Simulation summary

We ran r²SCAN on PdInBi in F-43m and found that its ⟨V_Bader⟩(Pd) is 21.5 Å³, its ⟨V_Bader⟩(In) is 22.3 Å³ and its ⟨V_Bader⟩(Bi) is 28.5 Å³. When SrTi(PO4)2 in C2/c is calculated with r²SCAN, the Pugh's ratio B/G is 1.50, the longitudinal speed of sound is 6.38 km s⁻¹, the sound velocity vT (shear mode) is 3.79 km s⁻¹, the average sound velocity is 4.19 km s⁻¹, the TD is 531 K and the lower limit of lattice thermal conductivity is 1.4 W/m·K.